Calculated properties

- Si₃C₅, two-dimensional (2D) nanosheet: DFT (PBE) ionization potential 4.88 eV
- Co3S4 (space group I41/amd), Mg substituting for Co (6-fold site), 1 in 12: DFT (PBEsol) (remark: doubtful: the cells may differ in a second way, such as a distortion that only some of them made, so their differences needn't come from the stated change) energy of substitution 0.10 eV
- (0001)-oriented β-silicon nitride surface (space group P6₃/m, hexagonal), film thickness 7.3 Å: PBE0@PBE ionization potential 7.06 eV
- Sn₂Ge₃Se₂Te₃ (space group Cm, monoclinic): SevenNet-0 (machine-learned potential) V/N 29.1 Å^3/atom